SrLa5Mg6 (Immm); DFT-r2SCAN; G-modulus 19.0 GPa; Young's modulus 47.3 GPa; Poisson coefficient 0.24; density ρ 3.97 g/cm³; K 30.7 GPa; AU 2.9
Tb2ReC2 (Pnma); DFT-r2SCAN; EFG Vzz (Re) -44.8 ×10²¹ V/m²; rhenium electric field gradient (EFG) asymmetry parameter 0.76; magnitude of the Re quadrupole coupling constant 2100 MHz; highest ν_NQR(Re) 578 MHz
Na2O2 (P-62m); r2SCAN shifted to the HSE06 gap; long-wavelength refractive index 1.52; electronic contribution to the dielectric constant 2.31; index of refraction at 589 nm 1.54; double refraction at long wavelengths 0.212; Δn(589 nm) 0.219; Abbe number (νd) 49
MgTi2Pt2CuZn2 (P-4m2); DFT-r2SCAN; average interband ε₂ between 800 and 2500 nm 17
BiPtSe (P3m1); DFT-r2SCAN; unscreened Drude plasma frequency ħω_p 5.55 eV; minimum unscreened ħω_p over polarizations 4.53 eV; energy of the lowest plasmon mode 9.28 eV; solar absorptance of an opaque sample 40 %; daylight transmission at 10 nm thickness 22 %; hyperbolic window width 0.00 eV
Cr4RuPt (F-43m); DFT-r2SCAN; compression modulus 282 GPa
Ni5Pt6As (Immm); DFT-r2SCAN; net magnetic moment μ 0.5 μB per atom
CsBaF3 (C2/c); DFT-r2SCAN; E(VB) − E(VB−1) 0.00 eV